formula & case & method & remark & Bader charge of Si (ground state) [e] & Bader charge of Si (with the core hole, counting its charge) [e] \\
\hline
amorphous SiO$_2$ after drying, with 1.4 free OH/nm² and exposed, strained Si centers & surface Si atom (bonded to 4 O, and to O of the adsorbate; 1.0 Å below the adsorbate-free surface's top heavy atom) beside intact adsorbed H2O, surface concentration Γ = 0.69 nm⁻² & r²SCAN on r²SCAN+rVV10 geometries & one small patch, and a learned potential made the glass; the surface is metastable, as it has a lower form; at best metastable, as a reacted form is lower & 3.23 & 3.38 \\
H/Si(100)-(2×1) (1 ML, one H per dimer atom) & surface Si atom (bonded to H and 2 Si, and to Cl of the adsorbate; level with the adsorbate-free surface's top heavy atom) beside reacted SOCl2 (split into ClOS (on Si) and Cl (on Si)), surface concentration Γ = 0.85 nm⁻² & r²SCAN on r²SCAN+rVV10 geometries & other products may be lower & 1.18 & 0.19 \\